When orthorhombic Al₄NP₃ in No. 38 is calculated with PBEsol (remark: without LO-TO splitting), the maximum zone-center phonon frequency (no LO-TO splitting) is 554 cm^-1.
We ran PBEsol on tetragonal SrAu₂ZnSn in No. 119 (remark: without LO-TO splitting) and found that its maximum zone-center phonon frequency (no LO-TO splitting) is 155 cm^-1.
When Zn2HfSnO6 in R3 is calculated with HSE06 (remark: without LO-TO splitting), the maximum zone-center phonon frequency (no LO-TO splitting) is 665 cm^-1.
We ran AM05 on hexagonal ordered CsAgSe₀.₅Te₀.₅ in No. 187 (in the Rb₂Ag₂SeTe lattice) (remark: without LO-TO splitting) and found that its maximum zone-center phonon frequency (no LO-TO splitting) is 171 cm^-1.
When BaPb2V6O18 in C2 (+3% shear strain between [001] and [010]) is calculated with r2SCAN (remark: without LO-TO splitting), the maximum zone-center phonon frequency (no LO-TO splitting) is 984 cm^-1.
We ran SevenNet-0 (machine-learned potential) on Sc4GaN5 in Immm (remark: without LO-TO splitting) and found that its maximum zone-center phonon frequency (no LO-TO splitting) is 667 cm^-1.
We ran r2SCAN on rhombohedral ordered K₀.₅Na₀.₅CaBr₃ in No. 146 (in the KNaSr₂Br₆ lattice) (remark: without LO-TO splitting) and found that its maximum zone-center phonon frequency (no LO-TO splitting) is 186 cm^-1.
We ran SevenNet-0 (machine-learned potential) on tetragonal La₂InNiB₂N₂ in No. 115 (remark: without LO-TO splitting) and found that its maximum zone-center phonon frequency (no LO-TO splitting) is 1046 cm^-1.
When tetragonal ZrWCoSi₂ in No. 119 ((110) in-plane biaxial strain of -1.5%) is calculated with r2SCAN (remark: without LO-TO splitting), the maximum zone-center phonon frequency (no LO-TO splitting) is 536 cm^-1.
When MgZrTeO6 in P312 (+3% biaxial strain in the (11-20) plane, other dimensions held) is calculated with HSE06 (remark: without LO-TO splitting), the maximum zone-center phonon frequency (no LO-TO splitting) is 684 cm^-1.
When anti-CdI2-type Ti₂O in No. 164 (-2% strain applied along the [11̄00] axis) is calculated with HSE06 (remark: without LO-TO splitting), the maximum zone-center phonon frequency (no LO-TO splitting) is 512 cm^-1.
We ran PET-MAD-S 1.6 (machine-learned potential) on trigonal ordered Ga₂.₅Al₀.₅N₂Sb in No. 156 (remark: without LO-TO splitting) and found that its maximum zone-center phonon frequency (no LO-TO splitting) is 667 cm^-1.